crystal  symmetry  system  method  remark  result
CaAs  No. 189  (10$\bar{1}$0) face, 4.5 Å film  DFT (LDA)  doubtful: it includes the strain energy of another functional's geometry  surface energy σ 1.00 J/m2
Zn$_{3}$STe$_{2}$  No. 44  (100) face, 12.4 Å film  WC  -  electron affinity χ 3.39 eV
LaV6Sn6  P6/mmm  (10-11) surface, 12.7 Å film  DFT-r2SCAN  -  density of electronic states g(E) within roughly 0.2 eV on either side of the Fermi level 0.611 states/eV per atom
Co2Al3  I4/mmm  -  mBEEF  -  density of electronic states g(E) within roughly 0.4 eV on either side of the Fermi level 0.265 states/eV per atom; spin polarization ratio near the Fermi energy 46.29 %; largest on-site spin moment 0.751 μ_B
Ru$_{4}$AuAl$_{5}$  No. 123  (110) face, 4.3 Å film  DFT (LDA)  -  density of electronic states g(E) within roughly 0.2 eV on either side of the Fermi level 1.147 states/eV per atom
Ba$_{3}$Ti$_{2}$PbO$_{9}$  No. 164  neutral O vacancy (next to 1 Pb and 1 Ti), 30-atom cell  DFT-HSE06  -  computed largest gap near E$_{F}$ 3.350 eV; computed electronic gap between occupied and empty levels 3.350 eV
Nb2CSb  R-3m  -  DFT-HSE06  -  density of electronic states g(E) within roughly 0.2 eV on either side of the Fermi level 0.582 states/eV per atom; Fermi velocity averaged over the Fermi surface 4.954 10⁵ m/s
Fe$_{4}$Co$_{3}$Ni  No. 47  neutral Co vacancy (8-fold site), 32-atom cell  PBEsol+DMFT  -  largest long-lived d-shell local moment in the paramagnetic state 2.401 μ_B; largest unscreened (instantaneous) d-shell local moment 2.680 μ_B
NiAu$_{3}$  No. 123  neutral Au vacancy (13-fold site), 32-atom cell  DFT-r2SCAN  doubtful: the average over energy may be far from the value at the Fermi level itself, and can even change the other way  density of electronic states g(E) within roughly 0.4 eV on either side of the Fermi level 0.995 states/eV per atom
hexagonal LaH$_{3}$O$_{3}$  -  (0001) face, 9.5 Å film  BLYP  -  electron affinity χ 0.97 eV
GeSSe  -  sheet  MS-PBEl  doubtful  VBM depth below vacuum 4.66 eV
Al$_{3}$BNP$_{3}$  No. 8  (010) face, 3.5 Å film  DFT-HSE06  -  surface energy σ 0.42 J/m2